Computed values

compound  case  theory  remark  result
MoBr2(a) → MoBr(a) + Br(a) on the Mo(110) surface with a preadsorbed boron density of 23.2 atoms/nm²  1.12 nm² of surface per periodic cell  harmonic transition-state theory on optB88-vdW//rev-vdW-DF2  the same calculation in rev-vdW-DF2 missed its lab check on clean surfaces' barriers; no saddle, as the path falls straight to the products  log₁₀ of the forward rate constant kf (s⁻¹) at 200 °C 12.4; log₁₀ of the forward rate constant kf (s⁻¹) at 300 °C 12.4; log₁₀ of the forward rate constant kf (s⁻¹) at 400 °C 12.4; base-10 logarithm of the per-site reverse rate constant in s⁻¹ at 300 °C and unit coverages 8.8
the reaction CH3C(CH2)C(CH3)CH3* → dmbd* + H* on Ru(0001)  dmbd: 2,3-dimethylbutadiene  harmonic transition-state theory on optB88-vdW//rev-vdW-DF2  the same calculation in rev-vdW-DF2 missed its lab check on barriers  log₁₀ of the forward rate constant kf (s⁻¹) at 200 °C 9.9; log₁₀ of the forward rate constant kf (s⁻¹) at 300 °C 10.4; log₁₀ of the forward rate constant kf (s⁻¹) at 400 °C 10.7; base-10 logarithm of the per-site reverse rate constant in s⁻¹ at 300 °C and unit coverages 5.6
the reaction CHCCCHCHC* → CCHCHC* + CHC* on Ir(211) precovered with 5.5 O per nm²  1.09 nm² cell  harmonic transition-state theory on rev-vdW-DF2  this method missed its lab check on clean surfaces' barriers; the barrier may be far too high, as the top wasn't joined to the reactant; no saddle, as the path falls straight to the products  log₁₀ of the forward rate constant kf (s⁻¹) at 200 °C -0.2; log₁₀ of the forward rate constant kf (s⁻¹) at 300 °C 2.0; log₁₀ of the forward rate constant kf (s⁻¹) at 400 °C 3.6; base-10 logarithm of the per-site reverse rate constant in s⁻¹ at 300 °C and unit coverages -4.2
the reaction CH3N* → CH3* + N* on Si-terminated C54-TiSi2(111)  -  harmonic transition-state theory on optB88-vdW//rev-vdW-DF2  the same calculation in rev-vdW-DF2 missed its lab check on barriers  log₁₀ of the forward rate constant kf (s⁻¹) at 200 °C -1.7; log₁₀ of the forward rate constant kf (s⁻¹) at 300 °C 1.1; log₁₀ of the forward rate constant kf (s⁻¹) at 400 °C 3.0
the reaction SiFI3* → SiFI2* + I* on Si-terminated tetragonal WSi2(112)  -  harmonic transition-state theory on RPBE//rev-vdW-DF2  the saddle is mainly another motion than the bond's breaking; the reactant is unbound in this method, so this means little  log₁₀ of the forward rate constant kf (s⁻¹) at 200 °C 8.9; log₁₀ of the forward rate constant kf (s⁻¹) at 300 °C 9.6; log₁₀ of the forward rate constant kf (s⁻¹) at 400 °C 10.0
bond scission of adsorbed SiOH that gives OH* and Si* on tungsten (110)  -  harmonic transition-state theory on rev-vdW-DF2  this method missed its lab check on barriers  log₁₀ of the forward rate constant kf (s⁻¹) at 200 °C 3.9; log₁₀ of the forward rate constant kf (s⁻¹) at 300 °C 5.3; log₁₀ of the forward rate constant kf (s⁻¹) at 400 °C 6.4; base-10 logarithm of the per-site reverse rate constant in s⁻¹ at 300 °C and unit coverages 4.7
CH3CO* → CH3C* + O* step on ruthenium/silicon-terminated CsCl-type RuSi(110)  -  harmonic transition-state theory on rev-vdW-DF2  this method missed its lab check on barriers  log₁₀ of the forward rate constant kf (s⁻¹) at 200 °C 0.5; log₁₀ of the forward rate constant kf (s⁻¹) at 300 °C 2.5; log₁₀ of the forward rate constant kf (s⁻¹) at 400 °C 3.9; base-10 logarithm of the per-site reverse rate constant in s⁻¹ at 300 °C and unit coverages 1.3
bond scission of adsorbed Al(CH3)2F that gives Al(CH3)2* and F* on rhodium (211)  -  harmonic transition-state theory on r2SCAN+rVV10//rev-vdW-DF2  the same calculation in rev-vdW-DF2 missed its lab check on barriers; the barrier may be far too high, as the path may not begin at the reactant's lowest pose; the slab's lower magnetic state isn't used  log₁₀ of the forward rate constant kf (s⁻¹) at 200 °C -1.7; log₁₀ of the forward rate constant kf (s⁻¹) at 300 °C 0.9; log₁₀ of the forward rate constant kf (s⁻¹) at 400 °C 2.8; base-10 logarithm of the per-site reverse rate constant in s⁻¹ at 300 °C and unit coverages 7.2; log10 of the reactive sticking coefficient at 300 °C 0.0